Computed values

With HSE06 ΔSCF on r2SCAN+rVV10 geometries, we obtain for a P atom (bonded to 3 O of the surface) of reacted PCl3 (split into P (on O) and 3 × Cl (on Al)) on clean (0001)-oriented α-Al2O3 surface (surface coverage 0.73 nm⁻²) (remark: its lab check passed, but had no case like this; other products may be lower) a P 2p3/2 binding energy (referenced to the vacuum level of the adsorbate-free surface, calibrated to one measured line) of 138.48 eV.